Calculated properties

| compound | symmetry | case | functional | remark | result |
|---|---|---|---|---|---|
| hexagonal InTe (indium monotelluride) | P63/mmc | under uniaxial strain of +1.5% in the [11-20] direction | r2SCAN+rVV10 | - | E_strain 1.197 meV/atom; σ_uniaxial (tensile > 0) 0.703 GPa |
| trigonal TiSn3S5Se3 | P3m1 | uniaxial ε_[1-100] = +2.4%, ε⊥ = 0 | PBE+D3(BJ) | doubtful: the cells may differ in a second way, such as a distortion that only some of them made, so their differences needn't come from the stated change | E_strain 4.239 meV/atom |
| ZnNi2O4 spinel | - | biaxially strained by +3.6% in the (111) plane | PBE | doubtful | E_strain 22.01 meV/atom |
| monoclinic InGa5Se4S2 | Cm | +3.6% biaxial strain parallel to (100), zero out-of-plane strain | MACE-MPA-0+D3(BJ) (machine-learned potential) | - | E_strain 15.67 meV/atom; mean biaxial stress (tension positive) 2.593 GPa |
| hexagonal close-packed ruthenium | - | biaxially strained by +0.75% in the (10-10) plane | GFN1-xTB (tight binding) | - | E_strain 2.544 meV/atom; mean biaxial stress (tension positive) 3.536 GPa |
| orthorhombic ScPb2NbO6 | Amm2 | biaxially strained by +1% in the (001) plane | PBEsol | - | E_strain 1.881 meV/atom; mean biaxial stress (tension positive) 2.454 GPa |
| TiHfCN | Cm | +0.75% uniaxial strain along [010] | PET-OMAD-S (machine-learned potential) | - | E_strain 0.746 meV/atom; σ_uniaxial (tensile > 0) 2.937 GPa |
| ZrPtSe2Te2 | - | freestanding sheet, under an in-plane biaxial strain of +1.5% | r2SCAN | - | E_strain 4.275 meV/atom; avg. in-plane σ2D (tension > 0) 1.099 N/m |
| WZ aluminum arsenide | - | biaxially strained by -1% in the (10-10) plane | AM05 | - | E_strain 2.094 meV/atom; mean biaxial stress (tension positive) -1.458 GPa |
| trigonal Ga6AsN5 | P31m | +1.6% biaxial strain parallel to (0001), zero out-of-plane strain | GFN1-xTB (tight binding) | - | E_strain 4.573 meV/atom; mean biaxial stress (tension positive) 3.094 GPa |
| monoclinic BiSb3Se2Te4 | Cm | biaxially strained by -1.6% in the (001) plane | PBEsol | - | E_strain 2.939 meV/atom; mean biaxial stress (tension positive) -0.974 GPa |
| MgZnSe2 | P3m1 | -0.8% biaxial strain in the (0001) plane | PBEsol | - | E_strain 1.209 meV/atom |
| trigonal CsScMo2O8 (cesium scandium molybdate) | P-3m1 | uniaxial ε_[1-100] = +1%, ε⊥ = 0 | PBE | - | E_strain 0.479 meV/atom; σ_uniaxial (tensile > 0) 0.758 GPa |
| monoclinic H3TeCCl3 | P21/c | uniaxial ε_[010] = +2%, ε⊥ = 0 | r2SCAN+D3(BJ) | - | E_strain 0.107 meV/atom; σ_uniaxial (tensile > 0) 0.275 GPa |
| orthorhombic Ag5CuSn2 | Pmm2 | biaxially strained by -1% in the (100) plane | PET-OMAD-S (machine-learned potential) | - | E_strain 1.065 meV/atom; mean biaxial stress (tension positive) -1.101 GPa |
| Li2VBiO6 | R3 | +1% biaxial strain in the (0001) plane | PBEsol | - | E_strain 1.371 meV/atom; mean biaxial stress (tension positive) 2.435 GPa |
| trigonal Ge3Br2I4 | P-3m1 | biaxially strained by +1% in the (0001) plane | optB88-vdW | - | E_strain 0.932 meV/atom; mean biaxial stress (tension positive) 0.421 GPa |
| tetragonal NaLaTi2O6 (sodium lanthanum titanate) | I-42m | biaxially strained by +1.2% in the (100) plane | PBEsol | - | E_strain 3.445 meV/atom; mean biaxial stress (tension positive) 4.168 GPa |
| rhombohedral ScGaO3 | R32 | biaxially strained by -1.2% in the (0001) plane | PBE | - | E_strain 3.692 meV/atom; mean biaxial stress (tension positive) -4.508 GPa |
| orthorhombic WTi2VO8 | Pmmm | under uniaxial strain of -1% in the [100] direction | SevenNet-0 (machine-learned potential) | doubtful: it relaxed to a cell whose proportions differ from the given one's by over 8% | E_strain 0.705 meV/atom; σ_uniaxial (tensile > 0) -2.014 GPa |
| monoclinic GeSi2 | Cm | under uniaxial strain of -1% in the [100] direction | GFN1-xTB (tight binding) | - | E_strain 0.705 meV/atom; σ_uniaxial (tensile > 0) -1.016 GPa |
| monoclinic Ti2NbTa2C5 | C2/m | biaxially strained by +0.75% in the (100) plane | SevenNet-0 (machine-learned potential) | - | E_strain 1.668 meV/atom; mean biaxial stress (tension positive) 3.249 GPa |
| Sr2HfTiO6 | Amm2 | -3% biaxial strain in the (001) plane, other dimensions held | PBE | - | E_strain 30.60 meV/atom; mean biaxial stress (tension positive) -12.68 GPa |
| zinc-blende GaAs | F-43m | +2% uniaxial strain along [111], other dimensions held | GFN1-xTB (tight binding) | - | E_strain 3.074 meV/atom; σ_uniaxial (tensile > 0) 2.012 GPa |